r2SCAN meta-GGA predicts that B trapped at a vacancy of Ni in Ni3Al (space group Pm-3m) (B next to 5 Ni) (remark: run without spin, though r2SCAN would give the crystal moments; rough, from a coarse k-mesh) has a V_rel of 2.1 Å^3.
GGA-PBEsol gives an Ag substitutional on Ru in CsCl-type ruthenium aluminide (remark: not checked against measurements) a V_rel of 3.3 Å^3, a biaxial strain coefficient of the formation energy, (001) plane, tensile strain positive of -48 meV/% and a strain coefficient of the formation energy for uniaxial stress along [100], tension positive of -16 meV/%.
RPBE gives Mn on Ta's site in Ta (space group Im-3m) (remark: the same calculation in PBEsol missed its lab check) a V_rel of -7.5 Å^3, a biaxial strain coefficient of the formation energy, (110) plane, tensile strain positive of 87 meV/% and a strain coefficient of the formation energy for uniaxial stress along [100], tension positive of 21 meV/%.
GGA-PBEsol predicts that Sc on Co's site in fluorite-type CoSi2 (space group Fm-3m) (remark: not checked against measurements) has a V_rel of 14.6 Å^3, a (dE_f/dε_∥)_min over orientations, (001) biaxial strain, tension positive of -462 meV/%, a biaxial strain coefficient of the defect formation energy ((001) plane, tensile positive), highest value over all orientations of 23 meV/%, a strain derivative of the defect formation energy for uniaxial stress along [100] (tensile strain positive), minimum over defect orientations of -143 meV/% and a highest slope of formation energy vs. tensile strain among defect orientations, uniaxial stress along [100] of 158 meV/%.
GGA-PBEsol predicts that a N monovacancy next to a P substitutional on N in beta-silicon nitride (most stable configuration on the diffusion path) (remark: a rival form or path lies close; not checked against measurements) has a relaxation volume of the defect with charge +1, electron chemical potential at the VBM of 7.8 Å^3 and a relaxation volume in charge state +1 with the Fermi level at the conduction band minimum of 9.9 Å^3.
r2SCAN meta-GGA predicts that the C interstitial next to a substitutional C atom in c-silicon (minimum-energy configuration at every charge state) has a relaxation volume of the defect with charge -1, electron chemical potential at the VBM of -9.1 Å^3, a relaxation volume in charge state -1 with the Fermi level at the conduction band minimum of -6.2 Å^3, a lowest (most negative or least positive) strain derivative of the formation energy among defect orientations, (001) biaxial tension, charge state -1, Fermi level at the valence band maximum of -35 meV/%, a (dE_f/dε_∥)_max over orientations, (001) biaxial strain, tension positive, q = -1, EF = E_VBM of 278 meV/%, a minimum ∂E_form/∂ε over orientations, uniaxial tension along [110] with lateral relaxation, charge state -1, Fermi level at Ev of -16 meV/% and a strain coefficient of the formation energy (tension positive) for uniaxial loading along [110] with free lateral relaxation, most positive over orientations, charge -1, Fermi level at EV of 131 meV/%.
HSE06 hybrid DFT gives a F substitutional on O next to an As substitutional on Ge in rutile germanium dioxide (space group P4₂/mnm, #136) (minimum-energy configuration at every charge state) (remark: not checked against measurements) a V_rel (q = 0) of 10.9 Å^3, a slope of the defect formation energy versus biaxial strain in the (001) plane (tensile positive) for charge state 0 of -184 meV/% and a strain derivative of the defect formation energy under uniaxial tension along [100], charge state 0 of -51 meV/%.
DD-r2SCAN predicts that a substitutional Sb atom in diamond (carbon) (minimum-energy configuration at every charge state) has a relaxation volume of the defect with charge +1, electron chemical potential at the VBM of 16.9 Å^3, a relaxation volume in charge state +1 with the Fermi level at the conduction band minimum of 17.7 Å^3, a biaxial strain coefficient of the formation energy ((001) plane, tensile strain positive) in charge state +1, Fermi energy at the valence-band maximum of -882 meV/% and a slope of defect formation energy vs. tensile strain, uniaxial stress along [110], charge +1, Fermi level at the valence band edge of -436 meV/%.
r2SCAN meta-GGA predicts that H trapped at a vacancy of B in TiB2 (space group P6/mmm) (H next to 1 B) (remark: rough, from a coarse k-mesh) has a V_rel of 0.0 Å^3.
DD-r2SCAN gives Cu on Si's site in alpha-quartz SiO2 (space group P3221) (in its lowest form at each charge) (remark: not checked against measurements) a relaxation volume of the defect with charge -2, electron chemical potential at the VBM of 13.4 Å^3 and a relaxation volume in charge state -2 with the Fermi level at the conduction band minimum of -27.9 Å^3.
HSE06 hybrid DFT predicts that a Ti substitutional on Ga in beta-gallium oxide (space group C2/m, #12) (minimum-energy configuration at every charge state) (remark: not checked against measurements) has a relaxation volume of the defect with charge +1, electron chemical potential at the VBM of 1.0 Å^3, a relaxation volume in charge state +1 with the Fermi level at the conduction band minimum of 8.4 Å^3, a biaxial strain coefficient of the formation energy ((001) plane, tensile strain positive) in charge state +1, Fermi energy at the valence-band maximum of -8 meV/% and a slope of defect formation energy vs. tensile strain, uniaxial stress along [100], charge +1, Fermi level at the valence band edge of 4 meV/%.
HSE06 hybrid DFT gives the H interstitial next to the H interstitial in monoclinic hafnium oxide (minimum-energy configuration at every charge state) (remark: not checked against measurements) a V_rel (q = 0) of 3.1 Å^3, a slope of the defect formation energy versus biaxial strain in the (001) plane (tensile positive) for charge state 0 of -74 meV/% and a strain derivative of the defect formation energy under uniaxial tension along [100], charge state 0 of -5 meV/%.
HSEsol predicts that a Mg monovacancy next to a Li substitutional on Mg in MgO (magnesium oxide) (space group Fm-3m, #225) (minimum-energy configuration at every charge state) (remark: the pair may not be bound; not checked against measurements) has a relaxation volume of the defect with charge -2, electron chemical potential at the VBM of 4.2 Å^3 and a relaxation volume in charge state -2 with the Fermi level at the conduction band minimum of -16.1 Å^3.
HSE06 hybrid DFT gives a P substitutional on S in sphalerite (zinc sulfide) (minimum-energy configuration at every charge state) (remark: not checked against measurements) a V_rel (q = 0) of 3.4 Å^3, a slope of the defect formation energy versus biaxial strain in the (001) plane (tensile positive) for charge state 0 of -13 meV/%, a lowest slope of formation energy vs. tensile strain among defect orientations, uniaxial stress along [110], charge 0 of -20 meV/% and a rate of change of the formation energy with uniaxial-stress tensile strain along [110], q = 0, highest value over orientations of 6 meV/%.
DD-r2SCAN predicts that B on Si's site next to a vacancy of C in 3C-SiC (space group F-43m) (in its lowest form at each charge) (remark: not checked against measurements) has a relaxation volume of the defect with charge +1, electron chemical potential at the VBM of -6.7 Å^3, a relaxation volume in charge state +1 with the Fermi level at the conduction band minimum of -7.0 Å^3, a biaxial strain coefficient of the formation energy ((001) plane, tensile strain positive) in charge state +1, Fermi energy at the valence-band maximum of 132 meV/%, a minimum ∂E_form/∂ε over orientations, uniaxial tension along [110] with lateral relaxation, charge state +1, Fermi level at Ev of 14 meV/% and a strain coefficient of the formation energy (tension positive) for uniaxial loading along [110] with free lateral relaxation, most positive over orientations, charge +1, Fermi level at EV of 126 meV/%.
r2SCAN meta-GGA gives a Mo monovacancy in Mo₅Si₃ (pentamolybdenum trisilicide) (space group I4/mcm, #140) (molybdenum site at Wyckoff position 4b) a ΔV_rel, 192-site supercell of -7.5 Å^3 and a shortest vacancy–Mo distance of 2.29 Å.
r2SCAN meta-GGA gives interstitial Si in monoclinic ZrO2 (space group P21/c) (in the lowest form on its migration path) (remark: an unsure charge correction; not checked against measurements) a relaxation volume of the defect with charge +4, electron chemical potential at the VBM of 8.0 Å^3 and a relaxation volume in charge state +4 with the Fermi level at the conduction band minimum of 8.5 Å^3.
r2SCAN meta-GGA predicts that a vacancy of Si next to interstitial H in zinc-blende SiGe (space group F-43m) (an ordered alloy, in its lowest form at each charge) (remark: the spin is unsure; not checked against measurements) has a relaxation volume of the defect with charge -1, electron chemical potential at the VBM of -6.1 Å^3, a relaxation volume in charge state -1 with the Fermi level at the conduction band minimum of -3.3 Å^3, a biaxial strain coefficient of the formation energy ((001) plane, tensile strain positive) in charge state -1, Fermi energy at the valence-band maximum of 42 meV/%, a minimum ∂E_form/∂ε over orientations, uniaxial tension along [110] with lateral relaxation, charge state -1, Fermi level at Ev of -4 meV/% and a strain coefficient of the formation energy (tension positive) for uniaxial loading along [110] with free lateral relaxation, most positive over orientations, charge -1, Fermi level at EV of 44 meV/%.
r2SCAN meta-GGA gives the Be interstitial in diamond-cubic germanium (most stable configuration on the diffusion path) (remark: this method missed its lab check) a relaxation volume of the defect with charge +2, electron chemical potential at the VBM of 12.8 Å^3 and a relaxation volume in charge state +2 with the Fermi level at the conduction band minimum of 27.7 Å^3.
r2SCAN meta-GGA gives Sᵢ migration in NiAl (nickel monoaluminide) (space group Pm-3m, #221) (at the top of the highest barrier on the 3D diffusion pathway, 2 Ni and 3 Al neighboring S) (remark: rough, from a coarse k-mesh) a V_rel of 24.2 Å^3.
DD-r2SCAN gives Ga on Al's site next to a vacancy of N in wurtzite AlN (space group P63mc) (in its lowest form at each charge) (remark: not checked against measurements) a V_rel (q = 0) of 0.9 Å^3, a slope of the defect formation energy versus biaxial strain in the (001) plane (tensile positive) for charge state 0 of -6 meV/%, a lowest slope of formation energy vs. tensile strain among defect orientations, uniaxial stress along [100], charge 0 of -36 meV/% and a rate of change of the formation energy with uniaxial-stress tensile strain along [100], q = 0, highest value over orientations of 25 meV/%.
DD-r2SCAN gives interstitial O in wurtzite GaN (space group P63mc) (in its lowest form at each charge) (remark: not checked against measurements) a V_rel (q = 0) of 10.3 Å^3, a slope of the defect formation energy versus biaxial strain in the (001) plane (tensile positive) for charge state 0 of -112 meV/%, a lowest slope of formation energy vs. tensile strain among defect orientations, uniaxial stress along [100], charge 0 of -57 meV/% and a rate of change of the formation energy with uniaxial-stress tensile strain along [100], q = 0, highest value over orientations of 0 meV/%.
DD-r2SCAN gives a Nb substitutional on Al in sapphire (alumina) (minimum-energy configuration at every charge state) (remark: not checked against measurements) a V_rel (q = 0) of 10.6 Å^3.
r2SCAN meta-GGA gives C substituting for Ta in an off-center position in Ta₂Si (ditantalum silicide) (space group I4/mcm, #140) a ΔV_rel, 192-site supercell of -2.2 Å^3, a separation between the defect atom and its nearest Ta neighbour of 2.14 Å, a displacement of the C defect atom from its site center of 1.40 Å and a Bader charge of the C defect atom of -1.52 e.
r2SCAN meta-GGA gives the bound C–vacancy pair, with the vacancy on the N site, in TaN (tantalum nitride) (space group P-6m2, #187) (C adjacent to 6 Ta) (remark: rough, from a coarse k-mesh) a V_rel of 1.5 Å^3.
r2SCAN meta-GGA gives an Al substitutional on Sc in cubic scandium oxide (space group Ia-3, #206) (minimum-energy configuration at every charge state) (remark: not checked against measurements) a relaxation volume of the defect with charge -1, electron chemical potential at the VBM of -5.5 Å^3 and a relaxation volume in charge state -1 with the Fermi level at the conduction band minimum of -6.8 Å^3.
GGA-PBEsol gives off-center N on Pt's site in PtSi (space group Pnma) (remark: the crystal distorts easily, so it may depend on the cell) a ΔV_rel, 192-site supercell of -2.6 Å^3, a separation between the defect atom and its nearest Si neighbour of 1.73 Å, a displacement of the N defect atom from its site center of 1.23 Å and a Bader charge of the N defect atom of -2.28 e.
DD-r2SCAN gives Co on Ga's site in InGaZnO4 (space group P2/m) (with its cations ordered, in its lowest form at each charge) (remark: the spin is unsure; not checked against measurements) a relaxation volume of the defect with charge +1, electron chemical potential at the VBM of -0.1 Å^3 and a relaxation volume in charge state +1 with the Fermi level at the conduction band minimum of 3.5 Å^3.
DD-r2SCAN predicts that the O interstitial in zincblende gallium arsenide (minimum-energy configuration at every charge state) has a V_rel (q = 0) of 13.2 Å^3, a biaxial strain coefficient of the defect formation energy ((001) plane, tensile positive), lowest value over all orientations, charge state 0 of -75 meV/%, a largest (most positive or least negative) strain derivative of the formation energy among defect orientations, (001) biaxial tension, q = 0 of -65 meV/%, a lowest slope of formation energy vs. tensile strain among defect orientations, uniaxial stress along [110], charge 0 of -74 meV/% and a rate of change of the formation energy with uniaxial-stress tensile strain along [110], q = 0, highest value over orientations of 3 meV/%.
r2SCAN meta-GGA gives N on O's site in anatase TiO2 (space group I41/amd) (in its lowest form at each charge) (remark: not checked against measurements) a relaxation volume of the defect with charge -1, electron chemical potential at the VBM of 1.4 Å^3, a relaxation volume in charge state -1 with the Fermi level at the conduction band minimum of 2.0 Å^3, a biaxial strain coefficient of the formation energy ((001) plane, tensile strain positive) in charge state -1, Fermi energy at the valence-band maximum of -82 meV/%, a minimum ∂E_form/∂ε over orientations, uniaxial tension along [100] with lateral relaxation, charge state -1, Fermi level at Ev of -55 meV/% and a strain coefficient of the formation energy (tension positive) for uniaxial loading along [100] with free lateral relaxation, most positive over orientations, charge -1, Fermi level at EV of -12 meV/%.
HSE06 hybrid DFT predicts that the Cu interstitial in rhombohedral lanthanum aluminate (space group R-3c, #167) (most stable configuration on the diffusion path) (remark: rough, as the host's stress is far from linear; a rival form or path lies close; not checked against measurements) has a relaxation volume of the defect with charge +1, electron chemical potential at the VBM of 15.0 Å^3 and a relaxation volume in charge state +1 with the Fermi level at the conduction band minimum of 13.6 Å^3.
r2SCAN meta-GGA gives a Cu substitutional on Al in L12 scandium trialuminide (remark: not checked against measurements) a V_rel of -3.6 Å^3, a (dE_f/dε_∥)_min over orientations, (001) biaxial strain, tension positive of 21 meV/%, a biaxial strain coefficient of the defect formation energy ((001) plane, tensile positive), highest value over all orientations of 40 meV/%, a strain derivative of the defect formation energy for uniaxial stress along [100] (tensile strain positive), minimum over defect orientations of 9 meV/% and a highest slope of formation energy vs. tensile strain among defect orientations, uniaxial stress along [100] of 24 meV/%.